Calculated properties

unsupported 8-cation-layer (101) slab cleaved from ferroelectric o-HfO2 (Pca21), polar axis c, at +1.5% biaxial strain, bare | r2SCAN on r2SCAN+rVV10 geometries (remark: not checked against measurements; it may have no barrier to the lower form; only metastable) | vacuum level step across the film (positive-polarization side minus negative-polarization side) -2.13 eV
step in which adsorbed CH3OH and adsorbed F react to give adsorbed CH3O and adsorbed HF on Mo(110) | harmonic transition-state theory on r2SCAN+rVV10//rev-vdW-DF2 (remark: the same calculation in rev-vdW-DF2 missed its lab check on barriers; a lower minimum lies just before the saddle) | log10 of the site-normalized forward rate constant in s⁻¹ at unit coverages, 200 °C 8.3 | log10 of the site-normalized forward rate constant in s⁻¹ at unit coverages, 300 °C 9.1 | log10 of the site-normalized forward rate constant in s⁻¹ at unit coverages, 400 °C 9.7
amorphous In-Ga-Zn oxide (In:Ga:Zn = 2:1:2), In atom (bonded to 6 O at 2.08 to 2.49 Å), defect-free, quenched sample 2 | HSE06 on r2SCAN geometries (remark: such values missed their lab check, which had only other elements; a learned potential made the glass) | ¹¹⁵In NMR quadrupolar coupling parameter C_Q 281 MHz
α-cristobalite SiO2(101) with 4.9 single silanols per nm², band of the antisymmetric C-H stretch of CH3 bonded to Si (4 modes per cell) at the reacting site after the step O-H* + SiMe3Cl → O-SiMe2Cl* + CH4, 1.6 nm² cell | r2SCAN+rVV10 (remark: such values missed their lab check in r2SCAN+rVV10; the product may have lower forms) | intensity-weighted mean harmonic frequency 3110 cm-1 | Morse estimate of the anharmonic vibrational wave number 2984 cm-1 | ω_harm (D in place of H) 2301 cm-1
gaseous GeH2(py)⁻, doublet, anion of: dihydrido(pyridine)germanium | ωB97X-D3(BJ) | net Hirshfeld charge on the Ge atom -0.16 e | Hirshfeld net atomic charge of each hydrogen atom bonded only to the central germanium atom -0.16 e | Hirshfeld charge on the pyridine ligand -0.53 e | Hirshfeld N_α − N_β for the Ge atom 0.01 | Hirshfeld spin on each terminal H bound directly to the central Ge 0.01 | Hirshfeld spin population on the pyridine ligand 0.98
Ni at the fcc Rh Σ9 (221)[1-10] symmetric tilt GB, one solute atom per 0.87 nm² | DFT (PBEsol) (remark: only its sign in r2SCAN was checked against measurements) | change in ideal work of separation per segregant atom, Rice-Wang thermodynamic model, segregant at its most favourable site on either fracture surface (negative if embrittling) -0.19 eV
phosphorus-doped oxide (PSG) with 1 P per 8 Si (Si32P4O74 cell), one NO molecule, at one cell's bottleneck, in a ring of 9 Si, 1 P and 10 O atoms, centred 2.04 Å from the nearest atom of the undisturbed glass, closest contact N to O 2.55 Å | r2SCAN+rVV10 (remark: the glass is a bond-switching model; the search can miss sites where the gas takes an electron or reacts) | length of the diffusive jump over the energy barrier 3.9 Å | largest net atomic displacement in the glass network on barrier crossing 0.5 Å | E_m of that single hop from its higher-energy site (coarser settings) 0.24 eV | diffusion barrier of that individual hop from its more stable site, with coarser settings 0.88 eV
gas-phase reaction InMe2Br → InMeBr + Me | PBE0-D3(BJ) | reactant In-C distance to the leaving group 2.137 Å | total Wiberg-Mayer bond order to the dissociating ligand 0.86 | relaxed force constant of the cleaved bond, before cleavage 199 N/m | QTAIM charge of the leaving ligand in the reactant -0.33 e | D_e to unrelaxed fragments 297 kJ/mol
gas-phase reaction HfBr4 + H2O → HfBr3(OH) + HBr | ωB97M(2)//PBE0-D3(BJ) (remark: not checked against measurements; the barrier from the reactants' complex may be much higher) | H_TS − ΣH(separated reactants) at 298 K, one step 22.7 kJ/mol
GaN (wurtzite), Sc content 41.7% of cation sites, (0001) film at -3% biaxial strain, one quasi-random Ga28Sc20N48 cell, uniform polarization reversal through the layered hexagonal structure | r2SCAN+rVV10 | average volume per cation in the transition-state structure 23.32 Å^3 | c/a (TS) 1.594 | calculated band gap (at the transition state) 2.68 eV
TaI2* on the N-terminated ε-TaN(10-11) surface | rev-vdW-DF2 (remark: some starts fell apart, so it may be short-lived) | shortest interfacial Ta–N bond, adsorbate Ta to surface N 2.02 Å | minimum Ta(ads)-Ta(surf) bond distance 2.81 Å | shortest interfacial I–Ta bond, adsorbate I to surface Ta 3.00 Å | longest Ta-I bond length in the adsorbate 2.83 Å
gas-phase dissociative ionization e⁻ + AsCl2(NHMe) → AsCl(NHMe)⁺ + Cl + 2 e⁻ | PBE0-D3(BJ)//ωB97X-D3(BJ) (remark: not checked against measurements) | thermochemical threshold at 0 K 10.41 eV